Calculated properties

At the r2SCAN+rVV10 level, CoNiGe in P-62m (remark: doubtful: it includes the strain energy of another functional's geometry) shows an enthalpy of formation of -0.05 eV/atom.

According to r²SCAN, LaRhSi₂ in P2₁/m has an enthalpy of formation of -0.98 eV/atom.

At the GGA-PBEsol level, Pd₃CuZn in Cmcm shows an enthalpy of formation of -0.32 eV/atom.

At the r²SCAN level, AlSiP₃ in Pnma shows an enthalpy of formation of -0.38 eV/atom.

At the r2SCAN+D4 level, In₂GaTe₂Se in I4mm shows an enthalpy of formation of -0.37 eV/atom.

According to HSE, NbAu₂Ag in R3m (remark: doubtful: it includes the strain energy of another functional's geometry) has an enthalpy of formation of 0.00 eV/atom.

At the r²SCAN level, SmTl in Pm-3m shows an enthalpy of formation of -0.44 eV/atom.

At the r2SCAN+rVV10 level, Sc2WBiO8 in Cmmm shows an enthalpy of formation of -2.69 eV/atom.

According to WC, NbMo in Pm-3m (remark: doubtful: it includes the strain energy of another functional's geometry) has an enthalpy of formation of -0.13 eV/atom.

According to r2SCAN+D3(BJ), BeHg3S4 in I-42m has an enthalpy of formation of -0.50 eV/atom.

At the r²SCAN level, Ni₃AlAg₂Cu₉ in Cm shows an enthalpy of formation of 0.05 eV/atom.

According to PET-OMAD-S (machine-learned potential), HfNb₂Si₂ in P4/mbm has an enthalpy of formation of -0.79 eV/atom.

At the HSE level, Ca₂MgRh₂ in P4/mbm (remark: doubtful: it includes the strain energy of another functional's geometry) shows an enthalpy of formation of -0.45 eV/atom.

At the DFT-LDA level, BaMg₂P₂O₈ in R-3 (remark: doubtful: it includes the strain energy of another functional's geometry) shows an enthalpy of formation of -3.11 eV/atom.

According to r²SCAN, ScZrP₂ in R-3m has an enthalpy of formation of -1.64 eV/atom.

According to MACE-MPA-0 (machine-learned potential), V₂FePt₅ in Cmmm has an enthalpy of formation of -0.46 eV/atom.

According to TPSS, tetragonal NaBH₄ in P4₂/nmc (remark: doubtful: it includes the strain energy of another functional's geometry) has an enthalpy of formation of -0.36 eV/atom. Experimentally, NaBH4 (Fm-3m) has a formation enthalpy of -191 kJ/mol.

According to BEEF-vdW, LiAgPbMnCl₆ in R3 has an enthalpy of formation of -1.29 eV/atom.

At the BEEF-vdW level, YScSe2 in R3m (remark: doubtful: it includes the strain energy of another functional's geometry) shows an enthalpy of formation of -1.65 eV/atom.

According to GGA-PBEsol, Y4N2STe2 in C2/m has an enthalpy of formation of -1.75 eV/atom.

At the r²SCAN level, Ba2CaUO6 in P21/c shows an enthalpy of formation of -3.40 eV/atom. When Ba2CaUO6 (perovskite type) is measured, the formation enthalpy is -3295.8 kJ/mol (298.15 K, solution calorimetry).

At the GGA-PBEsol level, Ni₃Fe₄Cu in Cmmm shows an enthalpy of formation of 0.00 eV/atom.

According to SG4, MgBePbGeP₄ in I-4 has an enthalpy of formation of -0.11 eV/atom.

At the r²SCAN level, LuPo in Fm-3m shows an enthalpy of formation of -0.82 eV/atom.